First-principles data

* Ru at the (221)[1-10] Σ9 STGB of fcc Cu, sitting substitutionally on Cu positions, solute excess counted as 5.21 solute atoms per nm²: r2SCAN + Landauer transport (remark: this method missed its lab check on pure metals' clean boundaries; the solute hardly binds there; the solute's site lies off the boundary plane; may not be converged) solute-induced increase in specific grain boundary resistance 0.365 fΩ m², specific resistance 0.615 fΩ m², average electron reflection coefficient 41.3 %, Landauer conductance per unit cross-sectional area 0.6707 ×10¹⁵ S/m²
* W impurity at the bcc Mo Σ9 (114)[1-10] symmetric tilt GB, sitting substitutionally on Mo positions, solute excess counted as 2.37 solute atoms per nm²: LAK + Landauer transport (remark: the same calculation in r2SCAN missed its lab check on pure metals' clean boundaries; the solute hardly binds there; the solute's site lies off the boundary plane; may not be converged) solute-induced increase in specific grain boundary resistance 0.017 fΩ m², specific resistance 0.976 fΩ m², average electron reflection coefficient 53.6 %, Landauer conductance per unit cross-sectional area 0.5493 ×10¹⁵ S/m²
* Co substituting for Al at the Σ3 (112)[1-10] symmetric tilt grain boundary in CsCl-type NiAl, segregant areal density 4.98 nm^-2: PBEsol + Landauer transport (remark: the same calculation in r2SCAN missed its lab check on pure metals' clean boundaries; the solute changed the boundary's structure; the functionals differ widely on the added resistance; what a magnetic solute adds depends strongly on the functional; the functionals differ on the solute's moment; may not be converged; its magnetic state is unsure) solute-induced increase in specific grain boundary resistance 0.439 fΩ m², specific resistance 0.719 fΩ m², average electron reflection coefficient 43.1 %, Landauer conductance per unit cross-sectional area 0.5985 ×10¹⁵ S/m²
* Co impurity at the hcp Ru (11-22)[1-100] symmetric tilt GB, sitting substitutionally on Ru positions, solute excess counted as 1.06 solute atoms per nm²: r2SCAN + Landauer transport (remark: this method missed its lab check on pure metals' clean boundaries; what a magnetic solute adds depends strongly on the functional; the functionals differ on the solute's moment; may not be converged) solute-induced increase in specific grain boundary resistance 0.030 fΩ m², specific resistance 0.422 fΩ m², average electron reflection coefficient 41.5 %, Landauer conductance per unit cross-sectional area 0.9836 ×10¹⁵ S/m²
* interstitial oxygen at the asymmetric 35.4° Σ27 grain boundary (1 -4 1)/(-11 -4 5) in face-centred cubic rhodium, site 132 of 146, sorted from most to least stable with an ML potential, 1.09 solute atoms nm⁻²: r2SCAN + Landauer transport (remark: this method missed its lab check on pure metals' clean boundaries) solute-induced increase in specific grain boundary resistance 0.049 fΩ m², specific resistance 0.494 fΩ m², mean probability of electron backscattering into the (1 -4 1) grain for incidence from that grain 53.9 %, mean probability of electron backscattering into the (-11 -4 5) grain for incidence from that grain 53.6 %, Landauer conductance per unit cross-sectional area 1.089 ×10¹⁵ S/m²
* B solute at the fcc Ir Σ3 (112)[1-10] STGB, at interstitial sites, 5.52 atoms nm⁻² of solute: r2SCAN + Landauer transport (remark: this method missed its lab check on pure metals' clean boundaries; may not be converged) solute-induced increase in specific grain boundary resistance -0.050 fΩ m², specific resistance 0.525 fΩ m², average electron reflection coefficient 51.2 %, Landauer conductance per unit cross-sectional area 0.9750 ×10¹⁵ S/m²
* Ru substituting for Al at the Σ3 (111)[1-10] symmetric tilt grain boundary in CsCl-type RuAl, segregant areal density 6.49 nm^-2: LAK + Landauer transport (remark: the same calculation in r2SCAN missed its lab check on pure metals' clean boundaries; may not be converged) solute-induced increase in specific grain boundary resistance -0.15 fΩ m², specific resistance 1.37 fΩ m², average electron reflection coefficient 65.6 %, Landauer conductance per unit cross-sectional area 0.4775 ×10¹⁵ S/m²